{"compound": "Sn1 Ti8", "space_group": "I4/mmm", "system": "neutral Ti monovacancy (V_Ti) (next to 2 Sn and 10 Ti), 27-atom cell", "method": "HSE06", "density of states within about 0.4 eV of the Fermi level [states/eV per atom]": 0.736}
{"compound": "Al1 Ba1 Ca1 Cu1", "space_group": "R3m", "method": "PBEsol", "density of states within about 0.4 eV of the Fermi level [states/eV per atom]": 0.911}
{"compound": "Sc2 Sn1 Zn2", "space_group": "P4/mbm", "system": "neutral Sc-on-Zn antisite defect (Sc_Zn), 30-atom cell", "method": "LDA", "density of states within about 0.4 eV of the Fermi level [states/eV per atom]": 0.628}
{"compound": "La3InGe", "space_group": "Fmmm", "method": "r2SCAN", "density of states within about 0.4 eV of the Fermi level [states/eV per atom]": 0.794}
{"compound": "Ni4AuIn", "space_group": "F-43m", "system": "Zn substituting for Au, 1 in 4", "method": "r2SCAN+SOC", "remark": "not the ground state; doubtful", "density of states within about 0.4 eV of the Fermi level [states/eV per atom]": 0.992}
{"compound": "Sc3Zn4Si2", "space_group": "P31m", "method": "OFR2", "density of states within about 0.4 eV of the Fermi level [states/eV per atom]": 0.368}
{"compound": "Pd1 Pt4 V5", "space_group": "P4/mmm", "system": "Au incorporated on the Pt sublattice (Au_Pt) (site 2 of 2), 25% Au", "method": "r2SCAN", "density of states within about 0.4 eV of the Fermi level [states/eV per atom]": 0.870}
{"compound": "Cs1 Sb1 Sn1", "space_group": "C2/m", "system": "neutral Sb monovacancy (V_Sb), 36-atom cell", "method": "r2SCAN+SOC", "density of states within about 0.4 eV of the Fermi level [states/eV per atom]": 0.186}